compound  symmetry  functional  remark  formation energy [eV/atom]
Li₄S₄Ti  I4̄2m  SevenNet-l3i5 (machine-learned potential)  -  -1.34
Ag₂LuY₃  P4/mmm  MACE-MPA-0 (machine-learned potential)  -  -0.20
Be₂Se₅Zn₃  R3m  DFT (r2SCAN)  -  -0.84
LiPPd  F4̄3m  DFT-PBEsol  -  -0.53
Ga₂MgO₆Zn₂  R3m  optB88-vdW  -  -2.16
H₆Na₂O₆Pt  P3̄  r2SCAN+D3(BJ)  -  -1.22
Ca₂CdO₆W  R3  r2SCAN+D3(BJ)  doubtful: it includes the strain energy of another functional's geometry  -2.65
Bi₂In₃O₄Sc  Amm2  hybrid DFT (HSE06)  -  -1.27
AlGa₂LuS₆  R3  DFT (LDA)  -  -1.12
Ga₃Y₄Zn  P4/mmm  PET-OMat-S (machine-learned potential)  -  -0.56
Mo₂NiRu₃  P3m1  hybrid DFT (HSE06)  -  0.18
Lu2AsTe  R3m  DFT-PBEsol  -  -1.35
MgPt₆Ta  Cmmm  DFT-PBEsol  -  -0.60
CaGa₄P₄S  R3m  PET-MAD-S 1.6 (machine-learned potential)  -  -0.75
Cu2AlGaSe2Te2  C2  SCAN+rVV10  -  -0.43
Sr3AlO  Pm-3m  TM  -  -1.18